DFT results

1. BaSrSi4 [P2/m]: hybrid DFT (HSE06) N(E) within ~0.4 eV of EF 0.162 states/eV per atom
2. Y2TeS(11-20) [No. 194], 6.0 Å film: DFT (r2SCAN) average nearest-neighbor distance 2.738 Å, slab thickness between the outermost nuclei 4.677 Å, minimum distance between any two atoms 2.605 Å
3. Mg5LaAg4 [P4/mmm]: DFT (PBEsol) N(E) within ~0.2 eV of EF 0.482 states/eV per atom, modulus of rigidity (Hill average) 28.85 GPa, E_VRH 74.40 GPa, elastic stiffness coefficient c11 76.75 GPa, elastic stiffness coefficient c12 47.84 GPa, elastic stiffness coefficient c13 49.95 GPa
4. Al2CuNi(110) [No. 225], 4.1 Å film: PBEsol+DMFT largest lasting magnetic moment of any d shell in the paramagnetic regime 0.037 μ_B, largest instantaneous d-shell magnetic moment 0.941 μ_B, mass enhancement m*/m 1.110
5. open-framework elemental silicon (Si24) [No. 63]: TPSS calculated largest spacing between adjacent energy levels near the Fermi level 0.558 eV, calculated HOMO-LUMO gap 0.558 eV [expt.: band gap = 1.3 eV (open-framework Si24, quasidirect)]
6. NiCoMn2(100) [No. 119], 3.5 Å film: hybrid DFT (HSE06) (remark: doubtful: it includes the strain energy of another functional's geometry) γ_surf 0.53 J m-2
7. NbTa2P3, film with its surfaces parallel to the (10-10) planes, about 10 Å thick ({11-20} on the underlying hexagonal axes), with W for the outermost Ta: DFT (r2SCAN) work function Φ 4.35 eV
8. InAgAu(110) [No. 107], 12.6 Å film: hybrid DFT (HSE06) calculated E_gap 0.00 eV
9. PtIr3 [No. 123], neutral Pt monovacancy, 48-atom cell, Ir-rich: TM (remark: doubtful: it includes the strain energy of another functional's geometry) defect formation energy 2.07 eV
10. PtCo, film with its surfaces parallel to the (001) planes, about 7 Å thick, with Pd for the outermost Pt: r2SCAN+SOC magnetic moment per atom 1.10 μ_B/atom
11. RbLi2AcBi2 [P-3m1]: DFT (PBEsol) (remark: without LO-TO splitting) maximum zone-center phonon frequency (no LO-TO splitting) 329 cm-1
12. NiCoTa4 [No. 67]: DFT (PBEsol) N(E) within ~0.4 eV of EF 0.911 states/eV per atom
13. V2ZrHfSe8 [No. 12]: HSE06+D3(BJ) largest on-site spin moment 1.667 μ_B
14. AlZr2Si2(100) [No. 71], 3.9 Å film: BEEF-vdW calculated E_gap 0.00 eV
15. manganese aluminum(101) [No. 123], 12.8 Å film: mBEEF (remark: doubtful: it includes the strain energy of another functional's geometry) γ_surf 1.64 J m-2
16. CuCo4Ta [No. 216]: hybrid DFT (HSE06) (remark: doubtful: the run may have ended in a false, metastable or unconverged electronic or spin state) N(E) within ~0.4 eV of EF 0.496 states/eV per atom, spin polarization ratio near the Fermi energy -34.04 %, largest on-site spin moment 1.936 μ_B
17. ScSbO4 [No. 15], neutral Sb monovacancy, 24-atom cell: mTASK net spin magnetic moment per cell 5 μ_B, largest on-site spin moment 1.227 μ_B
18. Ag4Pd2Ca [No. 139], neutral Ag self-interstitial, 28-atom cell, from the pure elements: DFT (r2SCAN) defect formation energy 2.67 eV
19. Be3SeS2 [C2/m]: r2SCAN+D3(BJ) compression modulus 41 GPa
20. Ga3InN2As2(11-20) [No. 156], 5.4 Å film: DFT (PBEsol) VBM depth below vacuum 5.09 eV
21. RuSi4P4 [P1], Te substituting for P (site 4 of 4), 1 in 24: hybrid DFT (HSE06) (remark: doubtful: it includes the strain energy of another functional's geometry) substitution energy E_sub 2.82 eV
22. Hf3Si2 [P4/mbm], As substituting for Si, 1 in 12: OFR2 (remark: doubtful: it includes the strain energy of another functional's geometry) substitution energy E_sub -0.38 eV
23. Cd3Zn5Se4Te4 [R3m]: MACE-MPA-0+D3(BJ) (machine-learned potential) modulus of rigidity (Hill average) 15.68 GPa, E_VRH 42.43 GPa, elastic stiffness coefficient c11 73.02 GPa, elastic stiffness coefficient c12 35.95 GPa, elastic stiffness coefficient c13 31.81 GPa, elastic stiffness coefficient c33 88.99 GPa
24. Zn2Li2Rb2Te3S [No. 5]: PBE0 (remark: doubtful: it includes the strain energy of another functional's geometry) mixing enthalpy with respect to I-4m2 RbLiZnTe2 and I-4m2 RbLiZnS2 18.93 meV atom⁻¹